Q: What does optB88-vdW on rev-vdW-DF2 geometries give for an ordered monolayer of C6H6O (R-OH → RO* + H*, R = phenyl, H* on a surface anion) on pristine (010) surface of β-Ga2O3 (remark: this kind of calculation missed its lab check; at one density or more, includes a rearrangement of the surface)?
A: The packing density with the lowest energy per molecule (out of 1.46, 2.91 and 4.37) is 1.46 molecules/nm².

Q: What does PBEsol on rescaled r2SCAN geometries give for S trapped at a vacancy of N in TaN (tantalum(III) nitride) in P-6m2, hexagonal (S coordination: 6 Ta + 8 N, incl. E_f of the N vacancy, μ_S from S2(g), μ_N from elemental N) (remark: not checked against measurements)?
A: The solution energy (without zero-point energy) is 2.01 eV and the solution energy (with zero-point energy from r2SCAN) is 2.08 eV.

Q: What does r2SCAN on HSE06 geometries give for a magnesium–vacancy defect pair (MgTi–VO) in rutile (titanium(IV) oxide) (charge -1, spin 1/2, about C1 symmetry, nucleus: Ti with 6 O at 1.88 to 2.02 Å, 2.93 Å from the atom with the most spin)?
A: The net spin on the atom (in its Voronoi cell) is 0.088 electrons.

Task: estimate the LDA result for TiO2:W (rutile, 2 W_Ti and 1 V_Ti in 16 formula units) (lowest arrangement found, stress-free, space group Fmmm, the ideal rutile cell's axes a ≤ b) (remark: not checked against measurements).
Answer: lattice constant a 4.578 Å, lattice constant b 4.578 Å, lattice constant c 2.914 Å, volume per formula unit 30.53 Å³ and largest deviation of a cell angle from 90° 0.4 degrees

Task: estimate the HSE06 result for a cadmium–iron defect pair (CdGa–FeGa) in alpha-gallium mononitride (net charge -1, electron spin 5/2, roughly Cs local symmetry).
Answer: net spin on all the Cd atoms 0.01 electrons, net spin on all the Fe atoms 4.11 electrons, net spin on all the Ga atoms 0.10 electrons and net spin on all the N atoms 0.77 electrons

Q: What does r2SCAN+rVV10 give for the band of the antisymmetric deformation of CH3 bonded to Si (6 modes per cell) at the reacting site before the step O-SiMe3* + SiH(NMe2)3 → O-SiH(NMe2)2* + SiMe3(NMe2) (earlier: SiMe3(NMe2) binds at O-H and loses NMe2 as HNMe2) on α-cristobalite SiO2(101) with 4.9 single silanols per nm² (1.6 nm² cell) (remark: such values missed their lab check in r2SCAN+rVV10)?
A: The harmonic wavenumber (intensity-weighted mean) is 1455 cm-1 and the harmonic wavenumber with D in place of H is 1049 cm-1.

Task: estimate the r2SCAN result for cleavage through a sheet of B on Si sites in the (001) plane of MoSi2 in I4/mmm (C11b structure, 2.44 B per nm² or 1 per 4 primitive cells of the plane, neutral cell, cut between atomic planes 1.33 Å apart, with Si outermost on both sides).
Answer: traction (at a rigid opening of 2.2 Å) 5.33 GPa

Q: What does HSE06 on r2SCAN geometries give for Ge (Fd-3m) with Zn on 3.12% of the Ge sites (1.4×10²¹ cm⁻³) (periodic array of neutral dopants, at the undoped r2SCAN lattice, no spin-orbit coupling, conduction band edge taken at L) (remark: not checked against measurements)?
A: The shift of the valence band edge on doping (aligned at the host's cores) is 0.355 eV, the spectral weight kept by the valence band edge is 89 %, the share of the valence band edge on Zn is 5.1 %, the shift of the conduction band edge on doping (aligned at the host's cores) is 0.155 eV, the spectral weight kept by the conduction band edge is 93 % and the share of the conduction band edge on Zn is 1.3 %.